First-principles data

With r²SCAN+U, we obtain for CdNi2TeO6 (R3) an average electron effective mass of 0.33 m_0.
With r²SCAN+U+rVV10, we obtain for Tl4CrI6 (Cccm) an average electron effective mass of 5.30 m_0.
With r²SCAN+rVV10, we obtain for C13H11BrF3NO4 (P-1) an average electron effective mass of 10.00 m_0.
Calculations on the yttrium silver selenide YAgSe2 (P-3m1) with DFT-r2SCAN yield an average electron effective mass of 0.67 m_0.
Calculations on Li3Al(BO3)2 (P-1) with DFT-r2SCAN yield an average electron effective mass of 0.62 m_0.
Calculations on the potassium sodium bromide KNa4Br5 (C2/m) with r²SCAN+rVV10 yield an average electron effective mass of 0.34 m_0.
With r²SCAN+U+rVV10, we obtain for the lithium thallium vanadium chloride LiTl2VCl5 (Cmc2_1) an average electron effective mass of 0.69 m_0.
Calculations on Ga2CrSbO8 (Cmmm) with r²SCAN+U yield an average electron effective mass of 3.60 m_0.
Calculations on ScVO2Cl2 (Pmm2) with r²SCAN+U+rVV10 yield an average electron effective mass of 3.50 m_0.
With r²SCAN+U, we obtain for the barium cobalt niobium oxide Ba2CoNbO6 (I4/mmm) an average electron effective mass of 3.60 m_0.
Calculations on K2SeCl4 (I4/mmm) with r²SCAN+rVV10 yield an average electron effective mass of 0.84 m_0.
Calculations on Li2Zr2Ir2SnGe (P-4m2) with DFT-r2SCAN yield an average electron effective mass of 1.80 m_0.